DFT results

According to DFT-PBEsol, the band of the symmetric C-H stretch of CH3 bonded to C (2 modes per cell) at the reacting site after the step O-H* + Hf(MeCp)2Me(OMe) → O-Hf(MeCp)2Me* + MeOH on (101) surface of α-cristobalite SiO2 with 4.9 Q³ silanols/nm² (1.6 nm² supercell) (remark: not checked against measurements; the product may have lower forms) has a per-cell infrared absorption intensity for light polarized normal to the surface of 0.3 km/mol.